Calculated properties

| compound | space group | case | method | defect formation energy [eV] |
|---|---|---|---|---|
| RhAl5 | No. 38 | neutral Rh antisite on the Al site (site 3 of 5), 36-atom host supercell, Rh-rich regime | PET-OMAD-S (machine-learned potential) | -2.38 |